DFT results

- α-Gd2Si2O7: HSE06, on the structure from r²SCAN high-frequency dielectric constant ε_∞ 3.25
- DyCu2Ga2 (I4/mmm): r2SCAN modulus of rigidity 37 GPa, modulus of elasticity 99 GPa
- Y3Ge2 (P4/mbm): r2SCAN ρ 5.59 g cm⁻³, energy relative to competing phases 80 meV per atom, cohesive energy of the solid 4.91 eV atom⁻¹, N(E_F) 0.55 per eV per atom
- AlGaAsP (No. 160): TASK calculated E_g^dir − E_g (TASK) 0.12 eV
- NbTiBiO6 (No. 1): r²SCAN+U (remark: the crystal is unstable) decomposition energy per O2 released 5.10 eV per molecule
- (11-2)-oriented AlMo2Ge3 surface (No. 1): r2SCAN specific surface energy 1.68 J/m²
- GaMn (No. 166): r2SCAN compression modulus 82 GPa
- NiAsSe3 (No. 12): r²SCAN+rVV10 exfoliation energy per unit area 19.1 meV Å⁻², exfoliation energy per unit area without the van der Waals term 3.93 meV Å⁻²
- (11-20)-oriented Co12Nb2P7 surface (No. 174): r2SCAN specific surface energy 2.32 J/m²
- Ni4CaB4 (No. 86): r2SCAN net magnetization 0.00 μB per atom
- Zn4Li10O9 (No. 137): DD-r²SCANH with spin-orbit coupling calculated band gap E_g 5.71 eV
- TiGeTe4 (No. 36): vdW-DF3-opt2 ρ 6.30 g cm⁻³, energy relative to competing phases 16 meV per atom